compound & space group & functional & remark & result \\
\hline
B$_4$Ba$_4$CaCrO$_{28}$Si$_8$ & Fmm2 & PBE0 & the magnetic order is undecided & largest site-resolved magnetic moment 3.12 μ_B; saturation magnetic polarisation J$_s$ 0.08 T \\
ZrCo5Si3 & P63/m & DFT-r2SCAN & the magnetic order is undecided & largest site-resolved magnetic moment 1.55 μ_B; saturation magnetic polarisation J$_s$ 0.18 T; magnitude of the spin polarisation of the Fermi-level density of states 2 %; energy gain of the FM state over the most stable alternative spin configuration 1 meV per magnetic atom \\
MnNi$_2$Te$_3$ & P6$_3$/mmc & rev-vdW-DF2 & - & largest site-resolved magnetic moment 3.58 μ_B; saturation magnetic polarisation J$_s$ 0.00 T; magnitude of the spin polarisation of the Fermi-level density of states 0.00 %; energy gain of the FM state over the most stable alternative spin configuration -15 meV per magnetic atom \\
Mo$_7$S$_{16}$Tc & Amm2 & r2SCAN+rVV10 & - & largest site-resolved magnetic moment 0.42 μ_B; saturation magnetic polarisation J$_s$ 0.00 T; energy gain of the FM state over the most stable alternative spin configuration -9 meV per magnetic atom \\